compound; symmetry; case; theory; result
GdMoN₃; C2/c; -; r2SCAN; "Mo–N nearest-neighbor distance 1.76 Å; Gd–N nearest-neighbor distance 2.32 Å"
CScSnZr; P6₃mc; 119Sn Mössbauer parameters; r2SCAN; "δ(Sn) relative to CaSnO₃ or SnO₂ 2.16 mm/s; quadrupole splitting (QS) at the Sn site 2.89 mm/s; EFG V_zz (Sn) -34.9 ×10²¹ V/m²; EFG asymmetry parameter η at the Sn site 0.00"